1. Mg3Sn (P63/mmc), (0001) surface, ending in Mg3Sn over Mg3Sn: r²SCAN surface formation energy 0.55 J/m²
2. (114)-oriented MgPd4Au3 surface (I4/mmm), top layer MgPd4Au3, then MgPd4Au3: r²SCAN surface formation energy 1.25 J/m²
3. (010)-oriented CrB-type ScGa surface, top layer Sc, then Ga: r²SCAN surface formation energy 0.98 J/m²
4. Sb3Se4 (C2/m), (20-1) surface, ending in Sb over Se: r2SCAN+rVV10 surface formation energy 0.22 J/m²